First-principles data

| formula | symmetry | case | functional | remark | energy of substitution [eV] |
|---|---|---|---|---|---|
| Ba3SrNb2O9 | P-3m1 | Lu substituting for Ba (12-fold site), 1 in 9 | PET-OMat-S (machine-learned potential) | doubtful: the cell's symmetry or starting geometry may have kept it from a lower structure | 0.39 |
| pyrite-type PbO2 | Pa-3 | Sb substituting for Pb, 1 in 8 | N12 | doubtful | -2.80 |
| Cu2CdGeSe2Te2 | C2 | Pb substituting for Ge, 1 in 4 | LDA | doubtful: it includes the strain energy of another functional's geometry | 0.40 |
| CaPd4Bi2 | P42/mnm | Sr substitutional on Ca, 1 out of 4 | HSE06 | doubtful: it includes the strain energy of another functional's geometry | -0.12 |
| Ge8S3Se4Te | Cm | P substitutional on Se (site 2 of 4), 1 out of 12 | PBEsol | doubtful | 0.69 |
| TiMn3Ir2Al2 | P-4m2 | Ta substitutional on Ti, 1 out of 4 | PBEsol | doubtful | 0.54 |
| TaMoS3Se | Cm | I substitutional on S (site 1 of 3), 1 out of 18 | rVV10 | - | 0.70 |
| Ca2Pd3AuGa4 | C222 | Zn substitutional on Ga (site 2 of 3), 1 out of 12 | HSE06 | doubtful: it includes the strain energy of another functional's geometry | 0.24 |
| LaZnIn | P63mc | Ag substitutional on In, 1 out of 8 | optB88-vdW | doubtful: it includes the strain energy of another functional's geometry | 0.79 |
| Cd2ZnSe3 | Imm2 | Au substituting for Cd, 1 in 10 | r2SCAN | - | 2.46 |
| InAl2As3 | Pmn21 | Sn substitutional on In, 1 out of 4 | HSE06 | doubtful | 1.41 |
| NbS | P3m1 | Lu substitutional on Nb, 1 out of 18 | r2SCAN | - | -1.65 |
| Si2CN4 | Pc | Ni substitutional on Si, 1 out of 8 | WC | doubtful: it includes the strain energy of another functional's geometry | 6.71 |
| ZrNbNO3 | P21 | In substitutional on Zr, 1 out of 4 | PBEsol | - | 7.13 |
| La8Ge5Sn | I-4 | Si substituting for Ge (site 1 of 2), 1 in 10 | r²SCAN+SOC | - | 0.50 |
| Bi3InS6 | Cmc21 | P substitutional on S (site 1 of 4), 1 out of 24 | SevenNet-l3i5 (machine-learned potential) | - | 1.11 |
| TiTaPtAl3 | Amm2 | Au substitutional on Pt, 1 out of 6 | MACE-MPA-0 (machine-learned potential) | - | 0.98 |
| YC3O6H3 | R3m | N substituting for O (2-fold site), 1 in 12 | r2SCAN | - | 4.17 |
| Cs3MnH5 | I4/mcm | Ba substituting for Cs (8-fold site), 1 in 12 | r²SCAN+rVV10 | - | -0.25 |
| SrAlNbO5 | C2/c | Ti substitutional on Nb, 1 out of 4 | HSE06 | doubtful: it includes the strain energy of another functional's geometry | 2.29 |
| rutile GeO2 | P42/mnm | Li substituting for Ge, 1 in 8 | HSE06 | doubtful: it includes the strain energy of another functional's geometry | 7.57 |
| Pd2Cu2Sn | C2/m | Ni substitutional on Pd, 1 out of 12 | r2SCAN | - | 0.68 |
| Si8Ge3Sn5 | P1 | As substitutional on Sn (next to 1 Ge and 3 Si), 1 out of 10 | PET-OMat-S (machine-learned potential) | - | 0.26 |
| YMnPt6 | P4/mmm | Fe substitutional on Pt (next to 8 Pt and 4 Y), 1 out of 24 | PBEsol | - | 1.49 |